{"compound": "Nb₃Te₀.₅Pt₀.₅", "space_group": "Pm-3n", "system": "disordered solid solution", "method": "r2SCAN", "average Nb–Te bond length [angstrom]": 2.93, "average Nb–Pt bond length [angstrom]": 2.91}
{"compound": "FeNb₃S₆", "space_group": "P6₃22", "system": "(10-11) surface plane, top layer S, then S, Nb, S, S, Nb, S, S, Nb, S and Fe", "method": "r2SCAN", "vacuum work function [eV]": 5.10}
{"compound": "ferrous pyrophosphate", "space_group": "P-1", "system": "(001) surface plane, top layer 2 O, then Fe, from the bulk band edges", "method": "HSE06", "electron affinity [eV]": 1.96}
{"compound": "CdBeTe₂", "space_group": "I-42d", "system": "F at the Te position", "method": "HSE06", "E(-/+) - E_VBM [eV]": 1.29, "E_CBM - E(-/+) [eV]": 1.45, "E(3-/-) - E_VBM [eV]": 2.62, "E_CBM - E(3-/-) [eV]": 0.12}
{"compound": "Ag₂GaBO₄", "space_group": "I-4", "system": "Ag on the Ga site", "method": "DD-RSH-CAM", "remark": "further charges may be stable", "acceptor ionization energy (-/0) [eV]": 1.84, "E_CBM - E(-/0) [eV]": 1.37, "E(2-/-) - E_VBM [eV]": 2.69, "E_CBM - E(2-/-) [eV]": 0.52}
{"compound": "iron(II) tetrafluoroborate", "space_group": "C2/m", "system": "(100) surface plane, top layer half a layer of F, then B, half a layer of F and 2 F", "method": "r2SCAN+U+rVV10", "displacement of surface fluorine atoms away from the middle of the slab [angstrom]": 0.02}
{"compound": "titanium dioxide-II", "space_group": "Pbcn", "system": "F at the O position", "method": "r2SCAN with HSE06 band edges", "remark": "further charges may be stable", "no. of unpaired e⁻ (charge +1)": 0.00, "no. of unpaired e⁻ (charge 0)": 1}
{"compound": "TaNb₂B₆", "space_group": "P6/mmm", "system": "(10-10) surface plane, top layer B (out of 3 B), then B (out of 3 B) and TaNb₂", "method": "r2SCAN", "vacuum work function [eV]": 4.48}
{"compound": "rock-salt lithium chloride", "system": "Schottky disorder (per vacancy pair)", "method": "RPA+ on r2SCAN's orbitals", "E_f (infinitely separated, fully charged defects) [eV]": 1.52}
{"compound": "TbCu₄Au", "space_group": "F-43m", "system": "(100) surface plane, top layer half a layer of Au, then 2 Cu", "method": "r2SCAN", "displacement of surface gold atoms away from the middle of the slab [angstrom]": -0.34}
{"compound": "tin(II) oxysulfate", "space_group": "P-42₁c", "system": "O self-interstitial, growth conditions most conducive to defect formation", "method": "r2SCAN with HSE06 band edges", "midgap formation energy [eV]": 1.13}
{"compound": "Ba₂Ca₂Bi₂O", "space_group": "I4/mmm", "system": "(001) surface plane, top layer Ba, then Bi, from the bulk band edges", "method": "r2SCAN+rVV10", "ionization potential (IP) [eV]": 2.84}
{"compound": "L21 Ni₂ZnGe", "system": "neutral vacant Ge site, Ge-rich limit", "method": "r2SCAN", "remark": "ends as Ni on Ge's site beside a vacancy of Ni", "energy of formation [eV]": 0.23}
{"compound": "Sr₃B₂S₆", "space_group": "C2/c", "system": "Cl at the S position, 8f lattice site located at 0.22, 0.31, 0.78", "method": "r2SCAN with HSE06 band edges", "E(0/+) - E_VBM [eV]": 2.20, "donor ionization energy (0/+) [eV]": 1.10}
{"compound": "Cd(CH4N2S)2(SCN)2·2H2O", "space_group": "P-1", "system": "F on O's site", "method": "r2SCAN+rVV10 with HSE06 band edges", "E(-/+) - E_VBM [eV]": 2.34, "E_CBM - E(-/+) [eV]": 2.39}
{"compound": "Ca3Ag2Zn", "space_group": "P4/mmm", "system": "(103) surface, ending in Ca3Ag2Zn over Ca3Ag2Zn", "method": "r2SCAN", "displacement of surface calcium atoms away from the middle of the slab [angstrom]": 0.03, "displacement of surface silver atoms away from the middle of the slab [angstrom]": -0.28, "displacement of surface zinc atoms away from the middle of the slab [angstrom]": -0.25}
{"compound": "orthorhombic yttrium molybdate", "space_group": "Pbcn", "system": "(011) surface plane, top layer 2 O (out of 3 O), then Mo (out of MoO), O (out of MoO), O, O, O, O, O (out of 3 O), O, Y₂Mo₂, 6 O, Y₂Mo₂, O, 3 O, O, O, O, O, MoO, MoO, O, O, O, O, 3 O and O, from the bulk band edges", "method": "HSE06", "electron affinity [eV]": 3.82}
{"compound": "rutile VO2", "space_group": "P42/mnm", "system": "(101) surface, ending in O over V", "method": "r2SCAN", "site-projected magnetic moment of the outermost V atoms [μB]": 0.41}
{"compound": "BiCuS2", "space_group": "Pnma", "system": "Ni on Cu's site, in the growth that favours it most", "method": "r2SCAN+rVV10 with HSE06 band edges", "formation energy in the +1 charge state with the Fermi level at the valence band maximum [eV]": 0.03, "formation energy in the 0 charge state with the Fermi level at the valence band maximum [eV]": 0.66, "formation energy in the -1 charge state with the Fermi level at the valence band maximum [eV]": 1.71}
{"compound": "RhBi3", "space_group": "Pnma", "system": "(001) surface, ending in Bi over Bi and Bi", "method": "r2SCAN+rVV10", "displacement of surface bismuth atoms away from the middle of the slab [angstrom]": -0.01}
{"compound": "YAM (YAM)", "system": "(20-1) surface plane, top layer Y₄Al₂O₉, then Y₄Al₂O₉", "method": "r2SCAN", "offset of occupied surface levels above the VB edge [eV]": 0.84, "lowest empty surface level below the bottom of the conduction band [eV]": 0.60, "tensile surface stress τ averaged over in-plane directions [N/m]": 0.5}
{"compound": "ferroelectric lithium niobate", "system": "H in an interstitial position", "method": "r2SCAN with HSE06 band edges", "luminescence band width at room temperature for capture of a hole by the defect with charge 0 [eV]": 0.60}
{"compound": "La₃InTe₆", "space_group": "Cmc2₁", "system": "(111) surface plane, top layer La, then Te and, on the other side, top layer Te, then In", "method": "r2SCAN+rVV10", "mean surface excess energy per unit area [J m⁻²]": 0.57, "lowest empty surface level below the bottom of the conduction band [eV]": 0.33, "mean direction-averaged surface stress (tensile positive) [N/m]": 0.3}
{"compound": "Sr2GeO4", "space_group": "P21/c", "system": "V on Ge's site", "method": "r2SCAN with HSE06 band edges", "no. of unpaired e⁻ (charge +1)": 0.00, "no. of unpaired e⁻ (charge 0)": 1, "no. of unpaired e⁻ (charge -1)": 2}
{"compound": "YSc₃O₆", "space_group": "Ia-3", "system": "(110) surface plane, top layer O, then ScO, O and 2 Y, from the bulk band edges", "method": "HSE06", "electron affinity [eV]": 0.47}
{"compound": "Cu₃SbSe₃", "space_group": "Pnma", "system": "Mg at the Cu position, on the 8d position, fractional coordinates 0.1, 0.05, 0.23", "method": "r2SCAN with HSE06 band edges", "E(-/+) - E_VBM [eV]": 1.15, "E_CBM - E(-/+) [eV]": 0.17}
{"compound": "Rb₄ThMo₄O₁₆", "space_group": "C2/c", "system": "Mo on the Th site", "method": "r2SCAN with HSE06 band edges", "E(+/2+) - E_VBM [eV]": 2.07, "E_CBM - E(+/2+) [eV]": 3.08, "E(0/+) - E_VBM [eV]": 2.94, "donor ionization energy (0/+) [eV]": 2.21, "acceptor ionization energy (-/0) [eV]": 3.86, "E_CBM - E(-/0) [eV]": 1.28}
{"compound": "Cu₂CdGeTe₄", "space_group": "I-42m", "system": "(001) surface plane, top layer half a layer of Cu, then 2 Te, from the bulk band edges", "method": "r2SCAN+rVV10", "ionization potential (IP) [eV]": 4.64}
{"compound": "Li₃Au", "space_group": "Fm-3m", "system": "(110) surface plane, top layer Li₃Au, then Li₃Au", "method": "r2SCAN", "vacuum work function [eV]": 3.15}
{"compound": "La₃GaO₆", "space_group": "Cmc2₁", "system": "N at the O position, 4a site at (0, 0.45, 0.7)", "method": "r2SCAN with HSE06 band edges", "emission bandwidth at room temperature for electron capture by a center of charge 0 [eV]": 0.59}
{"compound": "orthorhombic SiP", "space_group": "Cmc21", "system": "N on P's site, site 4a at 0 0.11 0.35, in the growth that favours it most", "method": "r2SCAN+rVV10 with HSE06 band edges", "midgap formation energy [eV]": 1.48}
{"compound": "Zn2TeS", "space_group": "Cm", "system": "F on S's site, site 2a at 0.92 0 0.28", "method": "r2SCAN with HSE06 band edges", "zero-phonon transition energy for electron capture by the q = 0 defect [eV]": 1.16, "reorganization energy for electron capture by the q = 0 defect [eV]": 0.97, "average vibrational quantum for electron capture by a centre of charge 0 [meV]": 16, "lower bound on the Huang–Rhys factor S for electron capture in charge state 0": 61.8, "classical electron capture barrier for charge state 0 [eV]": 0.01}